First-principles data

amorphous HfO2 on monolayer MoS2, interstitial H (charge +1; 5.4 Å into the amorphous HfO2 from the interface; nearest its centre are H at 0.0 Å, O at 1.0 Å and O at 1.7 Å) in a stack / PBEsol on HSE06+D3(BJ) geometries (remark: atoms' shifts narrowly missed their lab check; one small model of the interface) / mean initial-state O 1s core-level shift (CLS) in binding energy due to the defect for 2 atoms at 2.8 Å from its centre: 0.13 eV / Hf 4f ΔBE due to the defect (initial state, single atom, r = 2.9 Å from the defect centre): 0.30 eV / O 1s ΔBE due to the defect (initial state, single atom, r = 3.0 Å from the defect centre): 0.18 eV / initial-state ΔBE(Hf 4f) due to the defect (single atom, lower ΔBE of 2 site types 3.0 Å from defect center): 0.22 eV / initial-state ΔBE(Hf 4f) due to the defect (single atom, higher ΔBE of 2 site types 3.0 Å from defect center): 0.39 eV / O 1s ΔBE due to the defect (initial state, single atom, r = 3.1 Å from the defect centre): 0.22 eV
Al2O3-on-germanium system with (001) substrate orientation, O vacancy (charge +2; 3.5 Å into the amorphous Al2O3 from the interface; nearest its centre are O at 1.9 Å, Al at 1.9 Å and Al at 2.0 Å) in a stack / PBEsol on HSE06 geometries (remark: atoms' shifts narrowly missed their lab check; one small model of the interface; includes a wider rearrangement of the stack) / initial-state ΔBE(O 1s) due to the defect (single atom, higher ΔBE of 2 site types 2.7 Å from defect center): 1.36 eV / Al 2p ΔBE due to the defect (initial state, single atom, r = 2.8 Å from the defect centre): 0.87 eV / O 1s ΔBE due to the defect (initial state, single atom, r = 3.1 Å from the defect centre): 0.88 eV / O 1s ΔBE due to the defect (initial state, single atom, r = 3.2 Å from the defect centre): -1.37 eV / O 1s ΔBE due to the defect (initial state, single atom, r = 3.4 Å from the defect centre): 0.65 eV / Al 2p ΔBE due to the defect (initial state, single atom, r = 3.5 Å from the defect centre): 0.62 eV
amorphous HfO2 on amorphous InGa3Zn2O8, interstitial H (charge +1; 0.9 Å into the amorphous InGa3Zn2O8 from the interface; nearest its centre are H at 0.0 Å, O at 1.0 Å and O at 1.6 Å) in a stack / PBEsol on HSE06 geometries (remark: atoms' shifts narrowly missed their lab check; one small model of the interface) / O 1s ΔBE due to the defect (initial state, single atom, r = 1.0 Å from the defect centre): 0.75 eV / O 1s ΔBE due to the defect (initial state, single atom, r = 1.6 Å from the defect centre): 0.34 eV / In 3d ΔBE due to the defect (initial state, single atom, r = 2.3 Å from the defect centre): 0.42 eV / O 1s ΔBE due to the defect (initial state, single atom, r = 2.4 Å from the defect centre): 0.14 eV / Hf 4f ΔBE due to the defect (initial state, single atom, r = 2.6 Å from the defect centre): 0.12 eV / O 1s ΔBE due to the defect (initial state, single atom, r = 2.6 Å from the defect centre): 0.08 eV
a-ZrO2/a-Al2O3 stack, O vacancy (charge +2; 1.9 Å into the amorphous ZrO2 from the interface; nearest its centre are O at 0.8 Å, Zr at 2.1 Å and Zr at 2.2 Å) in a stack / PBEsol on HSE06 geometries (remark: atoms' shifts narrowly missed their lab check; one small model of the interface; includes a wider rearrangement of the stack; atoms move off their sites; the defect has rebonded away from its first site) / O 1s ΔBE due to the defect (initial state, single atom, r = 0.8 Å from the defect centre): 0.56 eV / Zr 3d ΔBE due to the defect (initial state, single atom, r = 2.1 Å from the defect centre): 0.58 eV / Zr 3d ΔBE due to the defect (initial state, single atom, r = 2.2 Å from the defect centre): 0.49 eV / Zr 3d ΔBE due to the defect (initial state, single atom, r = 2.4 Å from the defect centre): 0.38 eV / initial-state ΔBE(O 1s) due to the defect (single atom, lower ΔBE of 2 site types 2.6 Å from defect center): 0.34 eV / initial-state ΔBE(O 1s) due to the defect (single atom, higher ΔBE of 2 site types 2.6 Å from defect center): 0.47 eV